First-principles data

Calculations on Hf4Mo (space group R-3m, rhombohedral) with GGA-PBEsol yield a theoretical band-gap energy of 0.0 eV.